Calculated properties

Ba1 Pd1 Sn1 [P213]
functional: r²SCAN
bulk modulus: 51 GPa

Mo5 Nb6 Pd1 [Immm]
functional: r²SCAN
bulk modulus: 220 GPa

Al1 Nb1 Pt1 [P63/mmc]
functional: r²SCAN
bulk modulus: 198 GPa

Ba1 Ge1 Si1 [P213]
functional: r²SCAN
bulk modulus: 51 GPa